compound & method & remark & hole barrier [eV] \\
\hline
Hf$_3$Al/a-SiO$_2$ interface & r2SCAN with HSE06 band edges & a learned potential made the glass; doubtful & 5.326 \\